crystal, case, method, remark, "shortest interatomic distance from the F atom to a bonded neighbour, C, charge state 0 [Å]"
near-interfacial C DB (three back bonds to Si) with added F in model 3 of a stack of SiO2 on {0001}-oriented 4H-SiC, "at a depth of 0.9 Å in 4H-SiC, measured from interface 2 between its C face (000-1) and SiO2", HSE06 hybrid DFT, one site in one model, 1.422